DFT results

1. a-InGaZnO4 cooled at a rate of 270 × 10¹² K/s, O atom (bonded to 1 In, 2 Ga and 1 Zn at 1.91 to 2.15 Å), defect-free, quenched sample 6: DFT-r2SCAN (remark: such values missed their lab check; a learned potential made the glass) electric quadrupole coupling constant C_Q of the O-17 nucleus -2.58 MHz, electric field gradient asymmetry parameter 0.54